Calculated properties

formula, space group, case, theory, remark, ΔH_f [eV/atom], measured
Zn2SeTe, Pm, Pm order with 44% unlike pairs, DFT (LDA), doubtful: it includes the strain energy of another functional's geometry, -0.49, -
Al4As3Sb, Amm2, -, DFT (PBEsol), doubtful: it includes the strain energy of another functional's geometry, -0.32, -
trigonal ordered CuCl0.5Br0.5, #156, -, DFT (LDA), doubtful: it includes the strain energy of another functional's geometry, -0.42, -
cubic MoTiBa2O6, #225, -, DFT (PBE), -, -2.71, -
hexagonal SnGa2NiO6, #187, -, optB88-vdW, -, -1.40, -
tetragonal lead(II) titanate, -, -, BLYP, -, -2.52, "formation enthalpy -1198.7 kJ/mol, or -2.4847 eV/atom (macedonite, 298.15 K)"
orthorhombic NiCo2Si6, #71, -, optB88-vdW, -, -0.36, -
SrHfH6, R-3m, -, DFT (PBE), -, -0.23, -
rhombohedral ScSbO3, #160, -, LAK, doubtful: it includes the strain energy of another functional's geometry, -2.68, -
hexagonal ordered W0.5Mo0.5Te2, #187, -, PBEsol+D3(BJ), -, -0.20, -
cubic LuCaBaAsO6, #216, -, PW91, doubtful: it includes the strain energy of another functional's geometry, -2.67, -
trigonal ordered AlSe0.75S0.25, #156, -, r2SCAN+D3(BJ), -, -0.86, -